DFT results

Task: estimate the DFT-r2SCAN result for Se substituting for O (next to 1 Ge and 1 Si) in GeSiN2O in Pc (1 in 8) (remark: doubtful: the cell isn't fully relaxed).
Answer: energy of substitution 5.28 eV

Q: What does DFT-r2SCAN give for the (001) CaAg$_{4}$P$_{2}$ surface in P4$_{2}$/mnm (6.1 Å film)?
A: The vacuum work function is 4.59 eV.

Task: estimate the DFT (LDA) result for the (100) surface of Na2ZnSiSe4 in I-4 (10.0 Å film).
Answer: ionisation energy 5.83 eV

Task: estimate the DFT-r2SCAN result for a zinc dopant on a platinum site ($\mathrm{Zn_{Pt}}$) in Pt$_{2}$CuAl in P4/mmm (1 in 16).
Answer: electronic density of states near the Fermi level (within about 0.4 eV) 0.207 states/eV per atom

Task: estimate the DFT-PBEsol result for a neutral gallium antisite on the phosphorus site ($\mathrm{Ga_{P}}$) (site 3 of 4) in InGa$_{3}$P$_{2}$As$_{2}$ in R3m (48-atom cell, from the pure elements) (remark: doubtful: it relaxed to a cell whose proportions differ from the given one's by over 8%).
Answer: ΔE$_{f}$ 2.21 eV

Task: estimate the SevenNet-l3i5 (machine-learned potential) result for a molybdenum dopant on a zinc site ($\mathrm{Mo_{Zn}}$) in chalcopyrite zinc tin phosphide in I$\bar{4}$2d (1 in 8).
Answer: energy of substitution 0.83 eV

Q: What does DFT-PBEsol give for TiSnS$_{3}$Se in Imm2?
A: The θ$_{D}$ from the mean sound velocity is 263.2 K.

Q: What does SCAN+rVV10 give for Cs3NaTe4 in Immm (remark: doubtful: it includes the strain energy of another functional's geometry)?
A: The ΔE$_{f}$ is -0.93 eV atom⁻¹.

Task: estimate the optB88-vdW result for a neutral vacancy on the tin sublattice ($\mathrm{V_{Sn}}$) in Ni$_{3}$InSn$_{2}$ in P6/mmm (36-atom cell, from the pure elements) (remark: doubtful: it includes the strain energy of another functional's geometry).
Answer: ΔE$_{f}$ 1.61 eV

Q: What does DFT-r2SCAN give for the (10$\bar{1}$0) Cr$_{2}$Mn surface in P$\bar{3}$m1 (10.2 Å film)?
A: The average nearest-neighbour interatomic distance is 2.299 Å, the film thickness t from the outermost nuclear positions is 8.778 Å and the shortest interatomic distance is 2.193 Å.

Task: estimate the DFT-r2SCAN result for a neutral vacancy on the germanium sublattice ($\mathrm{V_{Ge}}$) (next to 5 Ge, 2 Nb and 3 Ti) in TiNb$_{2}$Ge$_{6}$ in C222 (36-atom cell).
Answer: electronic density of states near the Fermi level (within about 0.4 eV) 0.370 states/eV per atom

Q: What does N12 give for Y$_{2}$Zn$_{5}$Si in P2$_{1}$/m?
A: The electronic density of states near the Fermi level (within about 0.4 eV) is 0.377 states/eV per atom.